formula & method & result \\
\hline
520 °C-grown GaSb + 40% AlSb alloy (anion share 0.6, Zn dopant at 10^18.5 atoms/cm³) & VASP (PBEsol) & log₁₀(p/cm⁻³) 18.51; acceptor energy level 0.0184 eV; log10 of the compensating charge density in e/cm³ 13.01; chemical-potential supersaturation -0.582 eV \\
GaSb grown in a hydrogen ambient (10^−1 bar, 550 °C, anion share 0.75) with Zn at a doping level of 10^19.56 cm⁻³ and given a post-growth anneal at 400 °C & our DFT code (r2SCAN) & log₁₀(p/cm⁻³) 19.56; acceptor energy level 0.0106 eV; log10 of the compensating charge density in e/cm³ 12.7; chemical-potential supersaturation -0.665 eV \\
Nb-doped MoSe$_2$ (10^19.3 cm⁻³) grown at 1100 °C with an anion share of 0.75 & our DFT code (r2SCAN) & log₁₀(p/cm⁻³) 18.85; chemical-potential supersaturation -0.953 eV \\
P-doped ZnTe (10^19.22 cm⁻³) grown at 1000 °C with an anion share of 0.3 & our DFT code (r2SCAN) & log₁₀(p/cm⁻³) 19.22; log10 of the compensating charge density in e/cm³ 13.62; chemical-potential supersaturation -0.624 eV \\